First-principles data

| Crystal | Symmetry | Method | Result |
|---|---|---|---|
| SrSnF6 | R-3, No. 148 | r2SCAN meta-GGA | shortest Sn–F bond length 1.97 angstrom; shortest Sr–F bond length 2.41 angstrom |
| SrAgScSe3 | Pnma | r2SCAN meta-GGA | conduction-band effective mass 1.10 mₑ |
| Sr8Mg | I4/mmm, No. 139 | r2SCAN meta-GGA | mean Sr Bader volume 47.9 Å^3; mean Mg Bader volume 79.0 Å^3 |
| MgMn2O4 | Imma, No. 74 | r²SCAN+U | effective hole mass parallel to a 0.74 mₑ; c-axis hole effective mass 1.1 mₑ; hole effective mass along [010] 4.1 mₑ |
| Lu2Co3Si5 | C2/c | r2SCAN meta-GGA | lutetium 5d occupation number per atom 2.5; band center ε_5d − E_F of occupied Lu states -3.53 eV; lutetium 4f occupation number per atom 14; band center ε_4f − E_F of occupied Lu states -4.73 eV; cobalt 3d occupation number per atom 8.0; band center ε_3d − E_F of occupied Co states -2.20 eV |
| CaAgAuSi2 | I-4m2, No. 119 | r2SCAN meta-GGA | silver 4d occupation number per atom 9.8; band center ε_4d − E_F of occupied Ag states -5.57 eV; gold 5d occupation number per atom 9.6; band center ε_5d − E_F of occupied Au states -5.40 eV; silicon 3p occupation number per atom 3.4; band center ε_3p − E_F of occupied Si states -3.42 eV |
| FeGeOSe | Pca21, No. 29 | r2SCAN meta-GGA | EFG V_zz (O) -8.20 ×10²¹ V/m²; electric field gradient asymmetry η at the oxygen nucleus 0.81; magnitude of C_Q(O) 5.07 MHz; highest-frequency O NQR line 1.39 MHz; EFG V_zz (Se) 9.51 ×10²¹ V/m²; electric field gradient asymmetry η at the selenium nucleus 0.25 |
| AgSn | Cmcm, No. 63 | r2SCAN meta-GGA | DOS(E_F) 0.35 per eV per atom |
| Zr5PdSb3 | P63/mcm | r2SCAN meta-GGA | shortest Zr–Pd bond length 2.77 angstrom; minimum Zr–Zr interatomic distance 2.91 angstrom; shortest Zr–Sb bond length 2.97 angstrom |
| Y10Os2Br15 | P-1, No. 2 | r²SCAN+rVV10 | shortest Y–Os bond length 2.61 angstrom; shortest Y–Br bond length 2.85 angstrom |
| NaZnAs | P4/nmm | r2SCAN meta-GGA | mean Na Bader volume 9.9 Å^3; mean Zn Bader volume 14.7 Å^3; mean As Bader volume 35.9 Å^3 |
| Ru(CO)3(BF4)2·3H2O | R-3, No. 148 | r²SCAN with spin–orbit coupling | valence-band spin-splitting energy 0.00 meV; valence-band spin-splitting coefficient α 0.00 eV Å; conduction band spin-splitting energy 0.00 meV; spin-splitting coefficient α_CB 0.00 eV Å |
| Ag2SeBr8 | P-1 | r²SCAN+rVV10 | conduction-band effective mass 0.78 mₑ |
| AgAu4Bi | F-43m, No. 216 | r2SCAN meta-GGA | lightness in the CIE L*a*b* color space 78; CIELAB red-green coordinate a* -1; b* 7; C* 7 |
| Sc9Sn3N2 | P-3m1, No. 164 | r2SCAN meta-GGA | free-carrier plasma frequency 2.27 eV; v_F,rms 2.44 ×10⁵ m/s; bulk resistivity × electron mean free path 25.3 ×10⁻¹⁶ Ω m²; plasma frequency along the direction where it is lowest 2.12 eV; max. plasma freq. 2.35 eV; ρ × λ (best axis) 23.5 ×10⁻¹⁶ Ω m² |
| Cs2PuBr4Cl2 | C2/m | HSE06 hybrid DFT | calculated E_gap 2.30 eV |
| Ca3Rh4Sb4 | Immm | r2SCAN meta-GGA | shortest Rh–Sb bond length 2.66 angstrom; shortest Ca–Sb bond length 3.10 angstrom |
| Li3CoGa3O8 | R-3m, No. 166 | r²SCAN+U | oxygen 2p occupation number per atom 5.0; occupied O 2p band center relative to the valence band maximum -2.32 eV |
| ordered InI0.25Br0.75 | Cmmm, No. 65 | r²SCAN+rVV10 | mean In Bader volume 31.6 Å^3; mean I Bader volume 48.1 Å^3; mean Br Bader volume 39.2 Å^3 |
| KAgZn2Cl6 | C2/c, No. 15 | r²SCAN+rVV10 | mean K Bader volume 20.7 Å^3; mean Ag Bader volume 21.4 Å^3; mean Zn Bader volume 12.7 Å^3; mean Cl Bader volume 32.2 Å^3 |
| YRh2IrC | P4/mmm | HSE06 hybrid DFT | calculated band gap including spin-orbit coupling 0.00 eV |
| CsTmMnTe3 | Cmcm | r²SCAN+rVV10 | mean atomic volume 35.4 Å³/atom |
| Ta6O | C2/m, No. 12 | r2SCAN meta-GGA | tantalum 5d occupation number per atom 3.9; band center ε_5d − E_F of occupied Ta states -2.12 eV; oxygen 2p occupation number per atom 4.8; band center ε_2p − E_F of occupied O states -8.49 eV |
| La6CuGa | I4/mmm | r2SCAN meta-GGA | ρλ figure of merit along the worst transport axis 32.8 ×10⁻¹⁶ Ω m² |
| LaRu2SiC | Cmcm, No. 63 | r2SCAN meta-GGA | ρλ figure of merit along the worst transport axis 26.1 ×10⁻¹⁶ Ω m² |
| Sr2PtZrO6 | Fm-3m | r2SCAN meta-GGA | bulk modulus B 181 GPa |
| WPd4Ag | Pmmm, No. 47 | r2SCAN meta-GGA | W 5d contribution to N(E_F) in states per eV per W atom 1.01; Pd 4d contribution to N(E_F) in states per eV per Pd atom 0.32; Ag 4d contribution to N(E_F) in states per eV per Ag atom 0.074 |
| SrPdZn4 | Pmma, No. 51 | r2SCAN meta-GGA | spectral width of the indefinite-permittivity range 0.00 eV; mean imaginary part of the interband dielectric function from 800 to 2500 nm 44 |
| K2CuMnBr6 | I4/m, No. 87 | r²SCAN+U+rVV10 | mean atomic volume 27.8 Å³/atom |
| Li2LaCeS4 | P2/m | r²SCAN shifted to the HSE06 gap | refractive index n (λ → ∞) 2.15; electronic dielectric constant 4.64; refractive index at 589 nm 2.22; birefringence Δn at long wavelengths 0.093; birefringence at a wavelength of 589 nm 0.107; direct optical absorption onset E_onset at 1 μm⁻¹ 2.85 eV |
| NiSbSe | Pmn21, No. 31 | r2SCAN meta-GGA | calculated band gap including spin-orbit coupling 0.00 eV |
| IrZn | P-6m2, No. 187 | r2SCAN meta-GGA | Im ε_inter at ħω = 3 eV 12; Im ε_inter at ħω = 5 eV 5.7 |